Simulation summary

CH<sub>2</sub>CHCH<sub>2</sub> on Al/Co-terminated CoAl(110) with 6.6 preadsorbed AlCl per nm², 0.91 nm² cell | rev-vdW-DF2 (remark: an adsorbed state may be short-lived) | nearest surface Co distance from adsorbate C: 2.08 Å | maximum C–H bond distance in the adsorbate: 1.11 Å | longest C–C bond in the adsorbed species: 1.48 Å